Simulation summary

Calculations on the gas-phase ion-pair formation e⁻ + RhCp(C4H6) → Rh(C4H6)⁺ + Cp⁻ + e⁻ (ligand: butadiene) with ωB97M-V//ωB97X-D3(BJ) (remark: not checked against measurements) yield a thermodynamic threshold energy at 0 K of 8.70 eV.
With B2GP-PLYP-D3(BJ)//ωB97X-D3(BJ), we obtain for the gas-phase dissociative electron attachment e⁻ + W(iPr)F5 → WF5⁻ + iPr (remark: not checked against measurements) a thermodynamic threshold energy at 0 K of -0.33 eV.
With B2GP-PLYP-D3(BJ)//ωB97X-D3(BJ), we obtain for the gas-phase dissociative ionization e⁻ + NbF5(AsH3) → NbF5 + AsH3⁺ + 2 e⁻ (remark: not checked against measurements) a thermodynamic threshold energy at 0 K of 10.13 eV.
Calculations on the gas-phase dissociative electron attachment e⁻ + Sn(allyl)2 → Sn(allyl) + allyl⁻ with PBE0-D3(BJ)//ωB97X-D3(BJ) (remark: not checked against measurements) yield a thermodynamic threshold energy at 0 K of 1.31 eV.
With B2GP-PLYP-D3(BJ)//ωB97X-D3(BJ), we obtain for the gas-phase dissociative ionization e⁻ + MoOCl(NEtMe) → MoOCl + NEtMe⁺ (rearranged) + 2 e⁻ (remark: not checked against measurements; a ground state's spin is unsure) a thermodynamic threshold energy at 0 K of 8.69 eV.
With PBE0-D3(BJ)//ωB97X-D3(BJ), we obtain for the gas-phase dissociative electron attachment e⁻ + C2F5COF → C2F5 + FCO⁻ (much stretched) (parent molecule: pentafluoropropionyl fluoride) (remark: not checked against measurements) a thermodynamic threshold energy at 0 K of 1.47 eV.
With ωB97M-V//ωB97X-D3(BJ), we obtain for the gas-phase dissociative electron attachment e⁻ + CoCp(OH2) → Co(OH2)⁻ (as loosely held pieces) + Cp (remark: not checked against measurements) a thermodynamic threshold energy at 0 K of 2.48 eV.
With ωB97M-V//ωB97X-D3(BJ), we obtain for the gas-phase dissociative ionization e⁻ + MoCp(OH) → Mo(OH) + Cp⁺ + 2 e⁻ (remark: not checked against measurements) a thermodynamic threshold energy at 0 K of 12.42 eV.
Calculations on the gas-phase dissociative electron attachment e⁻ + AlH2(OtBu) → AlH2 + OtBu⁻ with PBE0-D3(BJ)//ωB97X-D3(BJ) (remark: not checked against measurements) yield a thermodynamic threshold energy at 0 K of 3.07 eV.
With CCSD(T)//ωB97X-D3(BJ), we obtain for the gas-phase dissociative electron attachment e⁻ + nBuOH → nPr⁻ + CH2OH (parent molecule: 1-butanol) (remark: not checked against measurements) a thermodynamic threshold energy at 0 K of 3.67 eV.
Calculations on the gas-phase dissociative ionization e⁻ + Sc(vinyl)Cl2 → ScCl2⁺ + C2H3 + 2 e⁻ with B2GP-PLYP-D3(BJ)//ωB97X-D3(BJ) (remark: not checked against measurements) yield a thermodynamic threshold energy at 0 K of 10.71 eV.
With r²SCAN-D4//ωB97X-D3(BJ), we obtain for the gas-phase dissociative electron attachment e⁻ + CBr2I → CBr2 + I⁻ (remark: not checked against measurements) a thermodynamic threshold energy at 0 K of -1.15 eV.
With B2GP-PLYP-D3(BJ)//ωB97X-D3(BJ), we obtain for the gas-phase DI channel e⁻ + SiH(NH2)3 → 2e⁻ + Si(NH2)3⁺ + H (remark: not checked against measurements) a thermodynamic threshold energy at 0 K of 9.27 eV.
With CCSD(T)//ωB97X-D3(BJ), we obtain for dissociative electron capture by MoO(NH2) in the gas phase giving MoO + NH2⁻ (remark: not checked against measurements; some of this molecule's thresholds have a large triples correction) a thermodynamic threshold energy at 0 K of 3.33 eV.
With PBE0-D3(BJ)//ωB97X-D3(BJ), we obtain for the gas-phase dissociative electron attachment e⁻ + MoCl4(NCMe) → MoCl3(NCMe)⁻ + Cl (NCMe: acetonitrile) (remark: not checked against measurements) a thermodynamic threshold energy at 0 K of 1.21 eV.
With B2GP-PLYP-D3(BJ)//ωB97X-D3(BJ), we obtain for the electron-induced loss of a singly charged hydrogen cation from gas-phase C4H2 leaving neutral CHCCC and 2 free electrons (parent molecule: butadiyne) (remark: this method's mean absolute error is over its lab check's limit) a thermodynamic threshold energy at 0 K of 19.27 eV.
Calculations on the gas-phase EI fragmentation CoH2F + e⁻ → [CoH2]⁺ (rearrangement ion) + F + 2e⁻ with PBE0-D3(BJ)//ωB97X-D3(BJ) (remark: not checked against measurements; a ground state's spin is unsure; a species has a lower, rearranged form) yield a thermodynamic threshold energy at 0 K of 10.42 eV.
Calculations on the gas-phase DI channel e⁻ + InH2I → 2e⁻ + InHI⁺ + H with ωB97M-V//ωB97X-D3(BJ) (remark: not checked against measurements) yield a thermodynamic threshold energy at 0 K of 9.96 eV.
Calculations on the electron-attachment-induced cleavage of vapor-phase BO2 into neutral BO and the atomic oxygen anion with B2GP-PLYP-D3(BJ)//ωB97X-D3(BJ) (remark: not checked against measurements) yield a thermodynamic threshold energy at 0 K of 4.03 eV.
With r²SCAN-D4//ωB97X-D3(BJ), we obtain for the gas-phase ion-pair formation e⁻ + Ir(PF3)4 → Ir(PF3)3⁺ + PF3⁻ + e⁻ (remark: not checked against measurements) a thermodynamic threshold energy at 0 K of 9.57 eV.
Calculations on the electron-attachment-induced cleavage of vapor-phase ZrHCl into neutral ZrH and the atomic chlorine anion with r²SCAN-D4//ωB97X-D3(BJ) (remark: not checked against measurements; a ground state's spin is unsure) yield a thermodynamic threshold energy at 0 K of 1.59 eV.
With r²SCAN-D4//ωB97X-D3(BJ), we obtain for the F⁻ + WF4(NCO)⁺ ion-pair channel of gas-phase WF5(NCO) under electron impact (remark: not checked against measurements) a thermodynamic threshold energy at 0 K of 10.01 eV.
With PBE0-D3(BJ)//ωB97X-D3(BJ), we obtain for the gas-phase DI channel e⁻ + BH2(NH2) → 2e⁻ + BH(NH2)⁺ + H (remark: not checked against measurements) a thermodynamic threshold energy at 0 K of 11.38 eV.
Calculations on the gas-phase dissociative electron attachment e⁻ + MgH(NHMe) → Mg(NHMe)⁻ + H with PBE0-D3(BJ)//ωB97X-D3(BJ) (remark: not checked against measurements) yield a thermodynamic threshold energy at 0 K of 1.75 eV.